Calculated properties

According to HSE06 on r2SCAN geometries, a Zn atom (bonded to 5 O; 3.90 Å from the defect) at interstitial H (charge -1; as a hydroxyl; nearest metals Zn at 2.2 Å, Ga at 2.4 Å, Ga at 2.6 Å, In at 2.7 Å and Ga at 3.1 Å) in non-crystalline InGaZnO4 (remark: such values missed their lab check; a learned potential made the glass; the structure isn't a minimum in HSE06; metals trap two of the electrons, and in HSE06 such forms are almost never as stable as charge +1; includes a lasting rearrangement of the glass) has a zinc-67 quadrupolar coupling C_Q of 11.0 MHz.